* wurtzite boron nitride: LDA (VWN) (remark: doubtful: it includes the strain energy of another functional's geometry) energy relative to the P63/mmc structure -45.70 meV/atom
* 15R-zinc sulfide (R3m), P = 6 GPa: optB88-vdW calculated smallest direct gap 2.462 eV [experiment: ZnS (zincblende, F-43m) at ambient pressure: band gap 3.7 eV (300 K)]
* orthorhombic NiTiSi (Pnma): PBE density of states within about 0.4 eV of the Fermi level 0.562 states/eV per atom
* GaCuSSe (Pmm2), (001) in-plane biaxial strain of +2%: PBE energy relative to the unstrained cell 4.160 meV/atom, mean in-plane stress, positive in tension 1.599 GPa
* Sn₃TiS₄Se₄ (C2/m), -1.2% [001] uniaxial strain: r2SCAN longest distance from S to its first shell of neighbours 2.601 Å, mean transverse strain 0.292 %
* PbSi₃C₂Ge₂ (P3m1): GFN1-xTB (tight binding) (remark: without LO-TO splitting) top optical phonon 720 cm⁻¹
* gallium phosphide (R3̄m): MACE-MPA-0 (machine-learned potential) transverse speed of sound in a polycrystal 3.161 km/s, elastic Debye temperature 382.8 K [experiment: GaP (F-43m): transverse speed of sound 3.75 km/s; GaP (cubic, F-43m): Debye temperature 445 K (300 K)]
* delta-molybdenum mononitride (P6₃mc): AM05 density of states within about 0.4 eV of the Fermi level 0.389 states/eV per atom